{"compound": "amorphous InGaZnO4 with a low mass density of 5.24 g cm⁻³", "system": "O atom (neighbours Ga at 1.83 Å (which has 4 O), Zn at 2.03 Å (4 O), Zn at 2.03 Å (4 O), Zn at 2.22 Å (3 O); 2.85 Å from the defect) at interstitial H (charge -1; as H on metal; nearest metals Zn at 1.6 Å, Zn at 2.6 Å, Ga at 2.7 Å, Zn at 3.1 Å and In at 3.1 Å)", "method": "HSE06 ΔSCF on r2SCAN geometries", "remark": "not checked against measurements; a learned potential made the glass; usually not the lowest form at this charge; without the cell's charged background, about 0.2 eV higher per unit of positive charge", "core-level O 1s binding-energy shift (relative to its element's mean in the defect-free film) [eV]": 0.19}
{"compound": "bare NiSi(010), in the setting Pnma, whose b is the shortest axis", "system": "surface Ni atom (bonded to 4 Si, and to Cl of the adsorbate; 0.2 Å above the adsorbate-free surface's top heavy atom) beside intact adsorbed SiH3Cl, coverage 0.89 per nm²", "method": "r2SCAN+rVV10", "remark": "the thin slab distorts; the surface is metastable, as it has a lower form; partly dissociated, with a bond stretched by over 18%; at best metastable, as a reacted form is lower", "shortest bond length Ni-Si [Å]": 2.26, "longest bond length Ni-Si [Å]": 2.38, "bond length Ni-Cl (to the adsorbate) [Å]": 2.31}
{"compound": "amorphous In-Ga-Zn-O (In:Ga:Zn = 2:2:1)", "system": "Ga atom (bonded to 4 O at 1.81 to 1.86 Å), defect-free, quenched sample 1", "method": "LAK on r2SCAN geometries", "remark": "such values missed their lab check; a learned potential made the glass; the sign means little, as η is near 1", "quadrupole coupling C_Q of ⁷¹Ga [MHz]": 18.1}
{"compound": "Zr(NEtMe)4 adsorbed on α-cristobalite SiO2(101) with 4.9 Si-CH3 per nm²", "system": "coverage 0.61 per nm², intact", "method": "RPBE-D3//r2SCAN+rVV10", "remark": "not checked against measurements", "adsorption energy (negative if bound) [eV]": -0.67}